Calculated properties

Crystal; Symmetry; System; Method; Result
triclinic titanium niobium oxide; P1; -; DFT-r2SCAN; "G 67 GPa; elastic modulus (E) 177 GPa"
cubic ZnBe3Se4; P-43m; Li_Be; the study of a defect (r2SCAN, against HSE06's band edges); dopant formation energy at mid-gap -0.31 eV